Compound; Method; Remark; Thermochemical threshold Eth(0 K) [eV]
gas-phase ion-pair formation e⁻ + SnCl2(NMe2) → SnCl(NMe2)⁺ + Cl⁻ + e⁻; CCSD(T)//ωB97X-D3(BJ); "not checked against measurements; a structure keeps a stray imaginary mode"; 6.55
gas-phase dissociative ionization e⁻ + La(NEtMe)2(OH) → La(NEtMe)(OH) + NEtMe⁺ (rearranged) + 2 e⁻; PBE0-D3(BJ)//ωB97X-D3(BJ); not checked against measurements; 8.50
gas-phase ion-pair formation e⁻ + SiH(NMe2)3 → SiH(NMe2)2⁻ + NMe2⁺ (rearranged) + e⁻; r2SCAN-D4//ωB97X-D3(BJ); not checked against measurements; 8.86
the gas-phase ion-pair formation e⁻ + Se(tBu)2 → Se(tBu)⁻ + tBu⁺ + e⁻; B2GP-PLYP-D3(BJ)//ωB97X-D3(BJ); not checked against measurements; 7.21